First-principles data

At the HSE06-D3(BJ)//r2SCAN+rVV10 level, (cyclopentadienyl)tris(dimethylamido)hafnium adsorbed on a full inhibitor layer of 2,2,6,6-tetramethyl-3,5-heptanedione (enol) (bound by Hthd + NH2* → C11H19O2* + NH3; 1.7 per nm²), less one molecule per cell, on amorphous Si₃N₄ surface with 4.3 NH₂ nm⁻² and 4.3 NH nm⁻² (supercell area of 1.16 nm²) (remark: not checked against measurements; one patch of a glass that a learned potential made; the reference layer relaxed to a lower form; the slab has a lower form) shows a molecular ΔE_ads (negative for binding) of -0.98 eV.
According to rev-vdW-DF2//r2SCAN+rVV10, MoO2Cl2 adsorbed on a full inhibitor layer of HCOOH (bound by HCOOH + OH* → CHO2* + H2O; 4.1 per nm²) on amorphous SiO₂ surface with an OH density of 4.1 nm⁻² (supercell area of 1.45 nm²) (remark: not checked against measurements; one patch of a glass that a learned potential made; the slab has a lower form) has a molecular ΔE_ads (negative for binding) of -0.74 eV.
According to optB88-vdW//r2SCAN+rVV10, HfCl4 adsorbed on a full inhibitor layer of benzenethiol (bound by PhSH + OH* → C6H5S* + H2O; 4.2 per nm²), less one molecule per cell, on amorphous HfO₂ surface with an OH density of 6.7 nm⁻² (supercell area of 1.19 nm²) (remark: not checked against measurements; one patch of a glass that a learned potential made) has a molecular ΔE_ads (negative for binding) of -1.27 eV.
According to optB88-vdW//r2SCAN+rVV10, RuO4 adsorbed on a full inhibitor layer of 2,2,6,6-tetramethyl-3,5-heptanedione (enol) (bound by Hthd → C11H19O2* + ½ H2; 1.3 per nm²), less one molecule per cell, on clean Cu(111) (supercell area of 1.48 nm²) (remark: not checked against measurements; a better pose may have been missed; the inhibitors move aside, over an unknown barrier) has a molecular ΔE_ads (negative for binding) of -3.07 eV.
At the r2SCAN+rVV10 level, 1-hexene adsorbed on clean (100)-oriented TiN surface (supercell area of 1.16 nm²) (remark: not checked against measurements; crowded by its periodic images) shows a molecular ΔE_ads (negative for binding) of -0.86 eV.
At the optB88-vdW//r2SCAN+rVV10 level, bis(ethylcyclopentadienyl)ruthenium adsorbed on a full inhibitor layer of (dimethylamino)trimethylsilane (bound by SiMe3(NMe2) + H* → SiC3H9* + C2H7N; 3.4 per nm²), less one molecule per cell, on amorphous InGaZnO₄ surface with an OH density of 6.9 nm⁻² (supercell area of 1.16 nm²) (remark: not checked against measurements; one patch of a glass that a learned potential made; the slab has a lower form) shows a molecular ΔE_ads (negative for binding) of -1.01 eV.
According to optB88-vdW//r2SCAN+rVV10, MoO2Cl2 adsorbed on a full inhibitor layer of butylphosphonic acid (bound by BuPO3H2 + OH* → PC4H10O3* + H2O; 3.4 per nm²) on amorphous TiO₂ surface with an OH density of 4.1 nm⁻² (supercell area of 1.46 nm²) (remark: not checked against measurements; one patch of a glass that a learned potential made) has a molecular ΔE_ads (negative for binding) of -0.74 eV.
According to HSE06-D3(BJ)//r2SCAN+rVV10, BCl3 adsorbed on Si(110) slab with one H adsorbed on each Si atom of the top layer (supercell area of 1.25 nm²) (remark: not checked against measurements) has a molecular ΔE_ads (negative for binding) of -0.36 eV.
According to r2SCAN+rVV10, butyl(dimethylamino)dimethylsilane adsorbed on amorphous Al₂O₃ surface with an OH density of 7.2 nm⁻² (supercell area of 2.22 nm²) (remark: not checked against measurements; one patch of a glass that a learned potential made; the slab has a lower form) has a molecular ΔE_ads (negative for binding) of -1.42 eV.
According to RPBE//r2SCAN+rVV10, HfCl4 adsorbed on clean Ru(101̄0) (supercell area of 0.92 nm²) (remark: not checked against measurements; its electronic state is in doubt; r2SCAN+rVV10's magnetism here may be an artefact) has a molecular ΔE_ads (negative for binding) of -2.03 eV.
At the optB88-vdW//r2SCAN+rVV10 level, HfCl4 adsorbed on a full inhibitor layer of butanethiol (bound by BuSH + OH* → C4H9S* + H2O; 5.7 per nm²), less one molecule per cell, on wurtzite CoO(0001) with 5.7 bridging OH per nm² (a model of cobalt's native oxide) (1.40 nm² cell) (remark: not checked against measurements; includes a rearrangement of the surface; this method nearly closes the oxide's gap) shows a molecular ΔE_ads (negative for binding) of -0.89 eV.
At the RPBE//r2SCAN+rVV10 level, HfCl4 adsorbed on clean Mo(110) (supercell area of 1.12 nm²) (remark: not checked against measurements) shows a molecular ΔE_ads (negative for binding) of -0.99 eV.
According to optB88-vdW//r2SCAN+rVV10, MoO2Cl2 adsorbed on a full inhibitor layer of bis(dimethylamino)dimethylsilane (bound by SiMe2(NMe2)2 + H* → SiC4H12N* + C2H7N; 3.1 per nm²), less one molecule per cell, on amorphous Ta₂O₅ surface with an OH density of 4.7 nm⁻² (supercell area of 1.27 nm²) (remark: not checked against measurements; a better pose may have been missed; one patch of a glass that a learned potential made; the slab has a lower form) has a molecular ΔE_ads (negative for binding) of -0.58 eV.
At the HSE06-D3(BJ)//r2SCAN+rVV10 level, tricarbonyl(trimethylenemethane)ruthenium adsorbed on a full inhibitor layer of (dimethylamino)trimethylsilane (bound by SiMe3(NMe2) + H* → SiC3H9* + C2H7N; 2.8 per nm²), less one molecule per cell, on Cu2O(100) with 5.6 bridging OH per nm² (a model of copper's native oxide) (1.43 nm² cell) (remark: not checked against measurements) shows a molecular ΔE_ads (negative for binding) of -0.82 eV.
According to r2SCAN+rVV10, MoF6 adsorbed on a full inhibitor layer of acetic acid (bound by AcOH → C2H3O2* + ½ H2; 7.4 per nm²), less one molecule per cell, on clean W(110) (supercell area of 1.48 nm²) (remark: not checked against measurements; the adsorbed precursor is ionized, so this holds only at about one per cell) has a molecular ΔE_ads (negative for binding) of -1.99 eV.
According to rev-vdW-DF2//r2SCAN+rVV10, GeH4 adsorbed on bare Si0.5Ge0.5(100), with buckled dimers (p(2×2)) (1.22 nm² cell) (remark: not checked against measurements; one random arrangement of the alloy) has a molecular ΔE_ads (negative for binding) of -0.37 eV.
At the HSE06-D3(BJ)//r2SCAN+rVV10 level, acetic acid adsorbed on hydroxylated m-ZrO₂(1̄11) surface (4.5 bridging OH/nm²) (supercell area of 1.33 nm²) (remark: not checked against measurements; includes a rearrangement of the surface) shows a molecular ΔE_ads (negative for binding) of -1.56 eV.
At the ωB97M-V//r2SCAN+rVV10 level, HfCl4 adsorbed on a full inhibitor layer of butylphosphonic acid (bound by BuPO3H2 + OH* → PC4H10O3* + H2O; 3.4 per nm²) on amorphous MoO3 with 4.1 OH per nm² (a model of molybdenum's native oxide) (1.46 nm² cell) (remark: not checked against measurements; a structure isn't fully relaxed; includes a rearrangement of the surface; one patch of a glass that a learned potential made) shows a molecular ΔE_ads (negative for binding) of -1.69 eV.
According to r2SCAN+rVV10, tetrakis(dimethylamido)hafnium adsorbed on a full inhibitor layer of aniline (bound by aniline → aniline*; 1.8 per nm²) on clean Pt(111) (supercell area of 1.67 nm²) (remark: not checked against measurements) has a molecular ΔE_ads (negative for binding) of -1.26 eV.